| Crystal | Space group | Theory | Volumetric mass density [g/cm^3] | Decomposition energy (negative if stable) [meV per atom] | Cohesive energy Ec [eV per atom] |
|---|---|---|---|---|---|
| Rb2Ni3S4 | Fmmm | r²SCAN+rVV10 | 4.06 | -79 | 4.07 |
| trigonal F6KLuPb | P31c | DFT (PBE) | 6.82 | 49 | 4.83 |